crystal; space group; system; functional; remark; result
BaSrZr2As4O16; C2/m; -; mBJ; -; calculated smallest direct gap 4.909 eV
orthorhombic Au3Se4Ta; Ima2, no. 46; -; DFT (r2SCAN); -; "density 8.912 g/cm³; mean distance to the nearest neighbour 2.476 Å; lattice constant a 7.846 Å; lattice constant b 7.958 Å; lattice constant c 12.98 Å"
cubic IrRe3; Pm-3m, no. 221; biaxially strained by +1% in the (001) plane; DFT (LDA); -; "density of states within about 0.2 eV of the Fermi level 0.736 states/eV per atom; mean Fermi velocity 5.551 10⁵ m/s"
monoclinic Ag7AuIn2Sb; Cm, no. 8; -; MACE-MPA-0 (machine-learned potential); without LO-TO splitting; highest zone-center phonon frequency 123 cm-1